Simulation summary

formula; symmetry; case; functional; remark; result; lab value
hexagonal Ti₄SnC₂Se; P6̄m2, no. 187; neutral Ti_{Sn} defect, simulation box of 32 atoms; vdW-DF2; -; density of states within about 0.4 eV of the Fermi level 0.574 states/eV per atom; -
Ni5Ge; Cmmm; (010) surface, 15.5 Å film; GGA-PBEsol; -; "mean distance to the nearest neighbour 2.437 Å; distance between the film's outermost nuclei 13.70 Å; shortest distance between two atoms 2.412 Å"; -
(110)-oriented B2 potassium fluoride surface; -; thickness t = 13.5 Å; r²SCAN; doubtful; computed band gap 5.49 eV; bulk KF (phase not stated): band gap 10.8 eV (single crystal, direct)
CaBi₂S₄; -; neutral V_{S} defect (6-fold site) in a sheet, 28-atom simulation cell, with respect to the elemental phases; DFT-LDA; doubtful: it includes the strain energy of another functional's geometry; formation energy 3.06 eV; -
tetragonal HfTa₂Ge₂; P4/mbm, no. 127; -; MACE-MPA-0 (machine-learned potential); -; formation energy -0.39 eV per atom; -
(100)-oriented orthorhombic Zn₂CdTe₃ surface; Cmc2₁, no. 36; thickness t = 6.6 Å; SG4; -; electron affinity 3.30 eV; -
(110)-oriented monoclinic Cs₂Ga₂As₂O surface; C2/m, no. 12; thickness t = 11.4 Å; r2SCAN+D4; -; surface energy 0.42 J/m²; -
La8Bi4SbTe3; R-3m; neutral Bi vacancy (site 2 of 2), 32-atom cell, from the pure elements; HSE; doubtful: it includes the strain energy of another functional's geometry; formation energy 3.64 eV; -